First-principles data

Q: What does DFT-PBE give for hcp Al (space group P6_3/mmc) (strained +1.5% in shear between [1-100] and [11-20]) (remark: without LO-TO splitting)?
A: The highest phonon wavenumber at q = 0 (without LO–TO splitting) is 310 cm-1.

Task: estimate the PET-MAD-S 1.6 (machine-learned potential) result for Ru2B3 (space group P63/mmc) (+1% biaxial strain in the (0001) plane) (remark: without LO-TO splitting).
Answer: highest phonon wavenumber at q = 0 (without LO–TO splitting) 721 cm-1